Computed values

A neutral As-on-Cr antisite in Cu2Cr3AsS8 (space group R-3m) (28-atom cell) was studied in PBEsol+DMFT, where its largest screened d-shell local moment in the paramagnetic phase equals 2.891 μ_B and its instantaneous d-shell moment (maximum over sites) equals 3.163 μ_B.
tetragonal chromium monoboride was studied in PBEsol+DMFT, where its largest screened d-shell local moment in the paramagnetic phase equals 0.164 μ_B, its instantaneous d-shell moment (maximum over sites) equals 1.862 μ_B and its quasiparticle mass renormalization equals 1.233.
LiSc2Ni (space group P4/mmm) was studied in PBEsol+DMFT, where its largest screened d-shell local moment in the paramagnetic phase equals 0.070 μ_B, its instantaneous d-shell moment (maximum over sites) equals 1.038 μ_B and its quasiparticle mass renormalization equals 1.069.
Within PBEsol+DMFT, Ti(W) (site 3 of 5) in V2W5C2N5 (space group P3m1) (20% Ti) is found to have a largest screened d-shell local moment in the paramagnetic phase of 0.190 μ_B and an instantaneous d-shell moment (maximum over sites) of 1.736 μ_B.
A vanadium-for-Hf substitution (site 5 of 5) in ordered HfSe1.4Te0.6 (space group P3m1) (1 in 15) was studied in PBEsol+DMFT, where its largest screened d-shell local moment in the paramagnetic phase equals 2.515 μ_B and its instantaneous d-shell moment (maximum over sites) equals 2.844 μ_B.
Within PBEsol+DMFT, B(P) in SrPdP (space group I4_1md) (1 in 10) is found to have a largest screened d-shell local moment in the paramagnetic phase of 0.030 μ_B and an instantaneous d-shell moment (maximum over sites) of 0.717 μ_B.
the Rb2NbCl6 (1 1 1) surface (space group Fm-3m) (5.7 Å film) was studied in PBEsol+DMFT, where its largest screened d-shell local moment in the paramagnetic phase equals 0.929 μ_B and its instantaneous d-shell moment (maximum over sites) equals 1.591 μ_B.
Within PBEsol+DMFT, the VCoAs (0 0 1) surface (space group Pnma) (6.8 Å film) is found to have a largest screened d-shell local moment in the paramagnetic phase of 1.366 μ_B, an instantaneous d-shell moment (maximum over sites) of 2.322 μ_B and a quasiparticle mass renormalization of 2.101.